{"formula": "α-quartz silica", "sg": "P3221, trigonal", "case": "defect pair of N on the O site and S on the O site, charge 0, spin 1/2, about C1 symmetry, nucleus: N with 2 Si at 1.68 to 1.69 Å, part of the defect and with the most spin", "xc": "HSE", "spin-up minus spin-down p occupation in the atom's PAW sphere [electrons]": 0.490}
{"formula": "amorphous-phase SnO2", "case": "one H2 molecule, at one cell's bottleneck, in a ring of 4 Sn and 4 O atoms, centred 1.63 Å from the nearest atom of the undisturbed glass, closest contact H to O 1.95 Å", "xc": "PBE0-D3(BJ) on r2SCAN+rVV10 geometries", "remark": "not checked against measurements; a learned potential made the glass; for the intact gas, which may also react with the glass; a lower path may be missing", "Ea for permeation (highest transition state on the easiest route through the glass vs. the free gas) [eV]": 2.46, "migration energy Em (deepest site to the peak of the lowest-barrier path across the glass) [eV]": 1.99}
{"formula": "wurtzite zinc oxide", "case": "defect pair of Ag on the Zn site and Ga on the Zn site, in its lowest form at each charge", "xc": "r²SCAN", "remark": "not checked against measurements", "charge-state transition level (+/0) referenced to the VBM [eV]": 0.15, "pressure coefficient of ε(+1/0) − EV [meV/GPa]": -4, "pressure coefficient of EC − ε(+1/0) [meV/GPa]": 15}
{"formula": "CoCp(CO)2 adsorbed on Si-terminated CoSi2(111) precovered with 3.4 (Cp) per nm²", "case": "1.49 nm² cell", "xc": "RPBE//rev-vdW-DF2", "remark": "the same calculation in rev-vdW-DF2 missed its lab check on clean surfaces; the search may have missed a lower arrangement of the layer", "adsorption energy (negative values indicate binding) [eV]": 0.43}
{"formula": "calcium fluoride", "sg": "Fm-3m, cubic", "case": "defect pair of a F self-interstitial and a F self-interstitial, in its lowest form at each charge", "xc": "HSEsol", "remark": "the spin is unsure; the supercell may bias an open shell's anisotropy; not checked against measurements", "lowest of the three principal elastic dipole components, charge +1, Fermi level pinned to the VBM (positive = lattice dilation) [eV]": 9.3, "second-largest principal value of the elastic dipole tensor Pij at q = +1 with the Fermi level at the valence band edge (positive sign for expansion) [eV]": 11.2, "P_max(q = +1, EF = E_VBM), largest eigenvalue of the elastic dipole tensor (positive = expansion) [eV]": 11.6}
{"formula": "wurtzite beryllium oxide", "case": "vacancy on the Be sublattice, net spin 3 μB at charge +1 and 2 μB at charge 0", "xc": "DD-r2SCAN", "ΔQ in the one-dimensional configuration coordinate diagram (+1/0) [amu^½ Å]": 1.04, "largest atomic displacement between the +1 and 0 charge states [Å]": 0.16}
{"formula": "monoclinic ZrO2", "sg": "P21/c", "case": "Co on Zr's site, charge -1, spin 2, about C1 symmetry, nucleus: Zr with 7 O at 2.05 to 2.29 Å, 3.82 Å from the atom with the most spin", "xc": "PBEsol on HSE06 geometries", "remark": "hardly checked against measurements for such a metal; the isotropic part lacks core polarization", "⁹¹Zr dipolar hyperfine term T (A∥ = a_iso + 2T) [MHz]": -0.78}
{"formula": "c-boron nitride", "case": "defect pair of Mg on the B site and Mg on the B site, charge -1, spin 1/2, about C2v symmetry, nucleus: N with 2 B at 1.46 Å and 2 Mg at 1.86 Å, with the most spin", "xc": "r2SCAN on HSE06 geometries", "remark": "the sign means little, as η is near 1", "¹⁴N NQCC [MHz]": -3.11}
{"formula": "amorphous Ga-Zn mixed oxide with a molar Ga-to-Zn ratio of 5:1", "case": "Ga atom (neighbours O at 1.87, 1.88 and 1.91 Å; nearest metal Zn at 2.96 Å; 1.92 Å from the defect) with the most spin in its sphere at an O vacancy holding one H (charge 0; as H on metal; the missing O was bonded to 2 Ga and 2 Zn; nearest metals Zn at 1.8 Å, Ga at 1.9 Å, Ga at 2.0 Å, Zn at 2.2 Å and Ga at 3.3 Å)", "xc": "r²SCAN", "remark": "a learned potential made the glass; it may ionize in a larger cell; this form is never the stable one in HSE06", "s-orbital spin population in the atom's PAW sphere [electrons]": 0.196, "on-site p spin magnetisation within the PAW radius [electrons]": 0.121, "spin-up minus spin-down d occupation in the atom's PAW sphere [electrons]": 0.003}
{"formula": "intermediate of the gas-phase ligand exchange Mo(N(CH3)2)4 + AlH3 → MoH(N(CH3)2)3 + AlH2(N(CH3)2)", "case": "singlet, with both the old and the new bonds", "xc": "ωB97X-D3(BJ) (ωB97X-V for some structures)", "S − ΣS(free reactants) at 298 K, 1 bar [J/(mol K)]": -176.8}
{"formula": "cleavage of the Si-N bond in Si(NH2)F2-N(SiH3)2 (Si3N4 cluster model) by aqueous HF in the presence of HCl", "case": "3 further explicit waters, etchant at 1 mol/L, its parts already together, associative path", "xc": "ωB97M-V/C-PCM//B3LYP-D4", "remark": "this method missed its lab check", "Gibbs free energy of the fourth intermediate (adduct) relative to the separated reactants at 25 °C [kJ mol⁻¹]": -79.4, "Gibbs energy ΔG of the post-reactive complex relative to the reactants at infinite separation (25 °C) [kJ mol⁻¹]": -89.3}
{"formula": "a-InGaZnO (In:Ga:Zn = 1:2:1)", "case": "In atom (bonded to 6 O; 2.94 Å from the defect) at interstitial H (charge -1; as a hydroxyl; nearest metals In at 2.7 Å, In at 2.9 Å, Ga at 3.1 Å, Ga at 3.2 Å and In at 3.2 Å)", "xc": "r²SCAN", "remark": "not checked against measurements; a learned potential made the glass; metals trap two of the electrons, and in HSE06 such forms are almost never as stable as charge +1; includes a lasting rearrangement of the glass; without the cell's charged background, about 0.2 eV higher per unit of positive charge; with the core hole its sign may differ", "initial-state In 1s core-level binding energy shift relative to the In average in the defect-free film [eV]": -0.45, "change in the atom's initial-state In 1s binding energy on introducing the defect [eV]": 0.29}
{"formula": "monoclinic HfO2", "sg": "P21/c", "case": "Al on Hf's site next to In on Hf's site, charge -1, spin 1/2, about C1 symmetry, nucleus: O with 1 Al at 1.87 Å and 1 Hf at 2.13 Å, with the most spin", "xc": "PBEsol on HSE06 geometries", "remark": "this charge is never the stable one", "¹⁷O A_iso [MHz]": -34.7, "¹⁷O anisotropic hfi parameter (A∥ − a)/2 [MHz]": -78.1, "eQV_zz/h at the ¹⁷O nucleus [MHz]": -8.52, "spin density integrated over the atom's Voronoi cell [electrons]": 0.510}
{"formula": "CuCl(110) surface", "case": "ligand transfer Cl* + HBr → Br* + HCl, which hands Br to a top Cu atom (originally bonded to 3 Cl), 1.60 nm² cell", "xc": "transition-state theory on rev-vdW-DF2//r2SCAN+rVV10", "remark": "r2SCAN+rVV10 missed its lab check on barriers; a lower path may exist; the whole slab distorted, so it may not be the real surface", "log10 of the reaction rate per free site (s⁻¹) from the gas at 1 Torr and 150 °C": 1.9, "log10 of the reaction rate per free site (s⁻¹) from the gas at 1 Torr and 250 °C": 1.9, "log10 of the reaction rate per free site (s⁻¹) from the gas at 1 Torr and 350 °C": 2.0, "common logarithm of the elementary-step rate constant in s⁻¹ at 150 °C, referenced to the adsorbed state": 8.9, "common logarithm of the elementary-step rate constant in s⁻¹ at 250 °C, referenced to the adsorbed state": 9.4, "common logarithm of the elementary-step rate constant in s⁻¹ at 350 °C, referenced to the adsorbed state": 9.8}
{"formula": "short-circuited capacitor of tetragonal P4mm PbTiO3(001) with Ru-terminated RuAl(001) electrodes", "case": "16 cation planes thick, ending in TiO2 below and PbO above, CsCl-type RuAl strained to fit the film, abrupt single-domain model, polarized toward the top interface, planes counted from the interface that the polarization points away from", "xc": "r2SCAN+rVV10", "remark": "not checked against measurements; the electrode is strained by up to 8.0%", "polar cation–anion offset (out of plane, cation plane no. 13) [Å]": 0.33, "polar cation–anion offset (out of plane, cation plane no. 14) [Å]": 0.45, "polar cation–anion offset (out of plane, cation plane no. 15) [Å]": 0.34, "polar cation–anion offset (out of plane, cation plane no. 16) [Å]": 0.40}
{"formula": "WSe2", "case": "recoiling W atom, 2H polytype, bonded to 6 Se, 150-atom cell at 0 K, at r2SCAN+rVV10's lattice, kicked along [1 -0.71 -0.29 -0.73], 24° from pointing at a bonded neighbour, on a line that passes 1.0 Å from the Se atom 2.3 Å ahead, one trajectory after a recoil of 27.1 eV", "xc": "r2SCAN molecular dynamics", "kinetic energy of the primary knock-on atom at 9.45 fs [eV]": 23.78, "kinetic energy of the primary knock-on atom at 14.04 fs [eV]": 19.69, "kinetic energy of the primary knock-on atom at 19.18 fs [eV]": 14.14, "kinetic energy of the primary knock-on atom at 27.89 fs [eV]": 7.84, "kinetic energy of the primary knock-on atom at 43.15 fs [eV]": 5.44, "kinetic energy of the primary knock-on atom at 63.25 fs [eV]": 5.22}